CuI in F-43m, in shear on (111) along [1-10], other stresses relaxed
functional: DFT (r2SCAN)
strain energy at 21% shear strain: 41.1 meV atom⁻¹
strain energy at 24.5% shear strain: 54.7 meV atom⁻¹
strain energy at 28% shear strain: 69.7 meV atom⁻¹
strain energy at 31.5% shear strain: 85.5 meV atom⁻¹
strain energy at 35% shear strain: 102.0 meV atom⁻¹
strain energy at 38.5% shear strain: 118.8 meV atom⁻¹

cubic HfN in Fm-3m, cubic, in tension along [110], other stresses relaxed
functional: DFT (r2SCAN)
deformation energy ΔE at 1% strain in tension: 1.4 meV atom⁻¹
deformation energy ΔE at 2.5% strain in tension: 8.4 meV atom⁻¹
deformation energy ΔE at 5% strain in tension: 31.7 meV atom⁻¹
deformation energy ΔE at 7.5% strain in tension: 68.1 meV atom⁻¹
deformation energy ΔE at 10% strain in tension: 115.5 meV atom⁻¹
deformation energy ΔE at 12.5% strain in tension: 172.0 meV atom⁻¹

cubic BAs in F-43m, cubic, in tension along [210], other stresses relaxed
functional: DFT (r2SCAN)
deformation energy ΔE at 15% strain in tension: 223.6 meV atom⁻¹
deformation energy ΔE at 17.5% strain in tension: 289.7 meV atom⁻¹
deformation energy ΔE at 20% strain in tension: 359.4 meV atom⁻¹
deformation energy ΔE at 22.5% strain in tension: 431.2 meV atom⁻¹
deformation energy ΔE at 25% strain in tension: 503.0 meV atom⁻¹
deformation energy ΔE at 27.5% strain in tension: 573.2 meV atom⁻¹

cubic CoSi2 in Fm-3m, cubic, fluorite-type structure, in tension along [211], other stresses relaxed
functional: DFT (r2SCAN)
remark: past the first instability in r2SCAN
deformation energy ΔE at 10% strain in tension: 67.4 meV atom⁻¹
deformation energy ΔE at 11.2% strain in tension: 82.7 meV atom⁻¹
deformation energy ΔE at 11.9% strain in tension: 90.4 meV atom⁻¹
deformation energy ΔE at 12.5% strain in tension: 98.2 meV atom⁻¹
deformation energy ΔE at 13.8% strain in tension: 115.0 meV atom⁻¹
deformation energy ΔE at 15% strain in tension: 133.9 meV atom⁻¹

cubic V in Im-3m, cubic, in tension along [100], other stresses relaxed
functional: DFT (r2SCAN)
remark: past the first instability in r2SCAN
deformation energy ΔE at 20% strain in tension: 183.7 meV atom⁻¹

GaN in P6_3mc, hexagonal, ordered alloy formed by replacing 1 out of every 8 Ga atoms with Al, wurtzite structure, neutral Ga7AlN8 cell of symmetry P3m1, in tension along [0001], other stresses relaxed
functional: DFT (r2SCAN)
deformation energy ΔE at 13.4% strain in tension: 197.4 meV atom⁻¹
deformation energy ΔE at 15% strain in tension: 234.7 meV atom⁻¹
deformation energy ΔE at 17.5% strain in tension: 287.6 meV atom⁻¹

cubic GaSb in F-43m, cubic, in biaxial tension in (111), equal strains in the plane, free along its normal
functional: DFT (r2SCAN)
strain energy at 0.8% biaxial strain: 1.4 meV atom⁻¹
strain energy at 2% biaxial strain: 8.5 meV atom⁻¹
strain energy at 4% biaxial strain: 32.2 meV atom⁻¹
strain energy at 6% biaxial strain: 68.8 meV atom⁻¹
strain energy at 8% biaxial strain: 115.6 meV atom⁻¹
strain energy at 10% biaxial strain: 170.7 meV atom⁻¹

orthorhombic Ag3Sn in Pmmn, orthorhombic, D0a structure, axes b < c < a, in shear on (001) along [010], other stresses relaxed
functional: DFT (r2SCAN)
strain energy at 1.4% shear strain: 0.4 meV atom⁻¹
strain energy at 3.5% shear strain: 2.2 meV atom⁻¹
strain energy at 7% shear strain: 8.3 meV atom⁻¹
strain energy at 8.8% shear strain: 12.6 meV atom⁻¹
strain energy at 10.5% shear strain: 17.3 meV atom⁻¹
strain energy at 12.2% shear strain: 22.2 meV atom⁻¹

InN in P63mc, wurtzite structure, in shear on (0001) along [1-100], other stresses relaxed
functional: DFT (r2SCAN)
strain energy at 21% shear strain: 100.1 meV atom⁻¹
strain energy at 24.5% shear strain: 132.2 meV atom⁻¹
strain energy at 28% shear strain: 166.7 meV atom⁻¹
strain energy at 31.5% shear strain: 202.8 meV atom⁻¹
strain energy at 33.5% shear strain: 223.5 meV atom⁻¹
strain energy at 35% shear strain: 239.1 meV atom⁻¹